DFT results

gas-phase dissociative electron attachment e⁻ + ZnMe2(NHMe2) → ZnMe(NHMe2) + CH3⁻
functional: r2SCAN-D4//ωB97X-D3(BJ)
remark: not checked against measurements
thermochemical threshold at 0 K: 3.07 eV

gas-phase dissociative ionization e⁻ + Et2S2 → CH3CHSSCH2CH3⁺ + H + 2 e⁻, parent molecule: diethyl disulfide
functional: PBE0-D3(BJ)//ωB97X-D3(BJ)
remark: not checked against measurements
thermochemical threshold at 0 K: 10.29 eV

gas-phase dissociative electron attachment e⁻ + SnMe2(NH2)2 → SnMe(NH2)2⁻ + CH3
functional: CCSD(T)//ωB97X-D3(BJ)
remark: not checked against measurements
thermochemical threshold at 0 K: 1.00 eV

electron-impact cracking of GeHCl gas to GeH⁺ + Cl + 2e⁻
functional: PBE0-D3(BJ)//ωB97X-D3(BJ)
remark: not checked against measurements
thermochemical threshold at 0 K: 11.88 eV

ion-pair production in the gas phase (e + CoO₂ → CoO⁺ + O⁻ + e)
functional: B2GP-PLYP-D3(BJ)//ωB97X-D3(BJ)
remark: not checked against measurements; a ground state's spin is unsure
thermochemical threshold at 0 K: 10.67 eV

gas-phase ion-pair formation e⁻ + ZrCl3(OPh) → ZrCl3⁺ + OPh⁻ + e⁻
functional: ωB97M-V//ωB97X-D3(BJ)
remark: not checked against measurements
thermochemical threshold at 0 K: 9.87 eV

gas-phase DEA reaction IrH₂F + e⁻ → IrH₂⁻ + F
functional: B2GP-PLYP-D3(BJ)//ωB97X-D3(BJ)
remark: not checked against measurements; a ground state's spin is unsure
thermochemical threshold at 0 K: 2.96 eV

gas-phase dissociative electron attachment e⁻ + SiH(OMe)3 → SiH(OMe)2⁻ + OCH3
functional: CCSD(T)//ωB97X-D3(BJ)
remark: not checked against measurements
thermochemical threshold at 0 K: 4.01 eV

loss of Cl⁻ from SnCl(OH) on gas-phase electron attachment to leave neutral Sn(OH)
functional: ωB97M-V//ωB97X-D3(BJ)
remark: not checked against measurements
thermochemical threshold at 0 K: 0.57 eV

ion-pair process e⁻ + CHF₂OCH₃(g) → CHF₂⁻(g) + OCH₃⁺(g, rearranged) + e⁻, parent molecule: difluoromethyl methyl ether
functional: B2GP-PLYP-D3(BJ)//ωB97X-D3(BJ)
remark: not checked against measurements
thermochemical threshold at 0 K: 10.79 eV

gas-phase dissociative electron attachment e⁻ + Zn(SiMe3) → Zn + SiMe3⁻
functional: ωB97M-V//ωB97X-D3(BJ)
remark: not checked against measurements
thermochemical threshold at 0 K: -0.32 eV

gas-phase dissociative attachment (e + MoCl₃(NH₂) → NH₂ + MoCl₃⁻)
functional: CCSD(T)//ωB97X-D3(BJ)
remark: not checked against measurements
thermochemical threshold at 0 K: 0.59 eV

gas-phase dissociative electron attachment e⁻ + GeMe2(OH)2 → GeMe(OH)2 + CH3⁻
functional: B2GP-PLYP-D3(BJ)//ωB97X-D3(BJ)
remark: not checked against measurements
thermochemical threshold at 0 K: 3.44 eV

gas-phase ion-pair formation e⁻ + Si(SiMe3)F3 → Si(SiMe3)F2⁺ + F⁻ + e⁻
functional: PBE0-D3(BJ)//ωB97X-D3(BJ)
remark: not checked against measurements
thermochemical threshold at 0 K: 10.17 eV

reaction RuO₂(OH)₂(g) + e⁻ → RuO₂(OH)(g) + OH⁻(g)
functional: CCSD(T)//ωB97X-D3(BJ)
remark: not checked against measurements; some of this molecule's thresholds have a large triples correction
thermochemical threshold at 0 K: 1.06 eV

gas-phase dissociative ionization e⁻ + MeCpH → C5H5⁺ (SMILES [C]1=CC=CC1) + CH3 + 2 e⁻, parent molecule: 1-methylcyclopentadiene
functional: PBE0-D3(BJ)//ωB97X-D3(BJ)
remark: a ground state's spin is unsure
thermochemical threshold at 0 K: 12.92 eV